Q: What does r²SCAN give for Ta3Se4 in P6_3/m, #176?
A: The spectral reflectance R(λ) at 450 nm is 42 %, the spectral reflectance R(λ) at 550 nm is 41 %, the spectral reflectance R(λ) at 633 nm is 41 % and the spectral reflectance R(λ) at 650 nm is 41 %.

Q: What does r²SCAN give for Ga2InMg5 in Imm2, #44?
A: The spectral reflectance R(λ) at 450 nm is 81 %, the spectral reflectance R(λ) at 550 nm is 81 %, the spectral reflectance R(λ) at 633 nm is 79 % and the spectral reflectance R(λ) at 650 nm is 79 %.